Simulation summary

Ag3Cr3Se2STe3 in Cm by HSEsol → net spin moment 0.8 μB per atom
Ru2PtNi (010) surface in Cm, 5.3 Å slab by GGA-PBEsol → density of electronic states g(E) within roughly 0.2 eV on either side of the Fermi level 1.545 states/eV per atom
Cd3MgZn2O6 (10-10) surface in P31m, 5.1 Å slab by GGA-PBEsol → electron affinity χ 4.6 eV
NbSSe in P-3m1, P(Se), 1 of 8 replaced by GGA-PBE → density of electronic states g(E) within roughly 0.4 eV on either side of the Fermi level 0.682 states/eV per atom
chalcopyrite LiInTe2, Ni(Li), 1 of 8 replaced by r²SCAN → net spin magnetic moment per cell 1 Bohr magnetons, largest local magnetic moment (spin contribution) 0.826 Bohr magnetons
bcc Fe (111) surface in Im-3m, 4.1 Å slab by GGA-PBEsol (remark: doubtful: it includes the strain energy of another functional's geometry) → surface energy per unit area 3.0 J m⁻² [measured: Fe (bcc, Im-3m): mean surface energy 2.1 J/m²]
wurtzite ZnO in P63mc, v(Zn)⁰, 36-atom cell, Zn-rich growth conditions by r²SCAN (remark: doubtful: it includes the strain energy of another functional's geometry) → E_form 6.0 eV
VSi2, (0001)-oriented slab, thickness ~8 Å, Nb replacing the outermost V atoms by GGA-PBEsol → average nearest-neighbor distance 2.498 angstrom, out-of-plane distance between the outermost atoms 6.455 angstrom, first-neighbor distance from a substitutional site to the film's host atoms 2.541 angstrom